Calculated properties

## a-InGaZnO4 model prepared by cooling at 3 K/ps, O atom (bonded to 2 Ga and 1 Zn; 3.04 Å from the defect) at interstitial H (charge +1; as a hydroxyl; nearest metals Ga at 2.3 Å, Ga at 2.4 Å, In at 2.6 Å, Ga at 3.0 Å and Ga at 3.0 Å)
LAK on r2SCAN geometries results
remark: such values missed their lab check; a learned potential made the glass
oxygen-17 quadrupolar coupling C_Q: 4.97 MHz